DFT results

MACE-MPA-0 (machine-learned potential) predicts that Ca2Ni(001) surface [Cmcm, orthorhombic] (7.9 Å film) has a γ_surf of 0.56 J/m^2.